First-principles data

| crystal | symmetry | functional | work function [eV] |
|---|---|---|---|
| In₃Br₄(310) | Pm3̄m | r²SCAN+rVV10 | 5.09 |
| Mo₂Sc₂C₃(201̄) | C2/m | r²SCAN | 3.01 |
| GaCuPd₂(100) | I4/mmm | GGA-PBEsol | 4.66 |
| D022 titanium trialuminide(110) | - | r²SCAN | 4.18 |